When Zr3Ni4Ge2 (space group P-62m, no. 189) is calculated with DFT (r2SCAN), the intraband plasma frequency is 2.53 eV, the rms band velocity at the Fermi level is 2.22 ×10⁵ m/s, the interconnect figure of merit ρλ is 18.9 ×10⁻¹⁶ Ω m², the minimum unscreened plasma frequency is 1.60 eV, the maximum plasma energy ħω_p is 3.74 eV and the product of resistivity and electron mean free path along the most favourable axis is 8.95 ×10⁻¹⁶ Ω m².
When YGa2Si (space group P4/mmm, no. 123) is calculated with DFT (r2SCAN), the intraband plasma frequency is 7.52 eV, the rms band velocity at the Fermi level is 10.5 ×10⁵ m/s, the interconnect figure of merit ρλ is 9.91 ×10⁻¹⁶ Ω m², the minimum unscreened plasma frequency is 7.35 eV, the maximum plasma energy ħω_p is 7.85 eV and the product of resistivity and electron mean free path along the most favourable axis is 9.08 ×10⁻¹⁶ Ω m².
We ran DFT (r2SCAN) on Rb4IrO6 (space group R-3c, no. 167) and found that its intraband plasma frequency is 0.22 eV, its rms band velocity at the Fermi level is 0.49 ×10⁵ m/s, its interconnect figure of merit ρλ is 516 ×10⁻¹⁶ Ω m², its minimum unscreened plasma frequency is 0.21 eV, its maximum plasma energy ħω_p is 0.23 eV and its product of resistivity and electron mean free path along the most favourable axis is 482 ×10⁻¹⁶ Ω m².
We ran DFT (r2SCAN) on La3Au8Sn3 (space group Immm, no. 71) and found that its intraband plasma frequency is 3.20 eV, its rms band velocity at the Fermi level is 4.81 ×10⁵ m/s, its interconnect figure of merit ρλ is 24.5 ×10⁻¹⁶ Ω m², its minimum unscreened plasma frequency is 2.89 eV, its maximum plasma energy ħω_p is 3.73 eV and its product of resistivity and electron mean free path along the most favourable axis is 18.2 ×10⁻¹⁶ Ω m².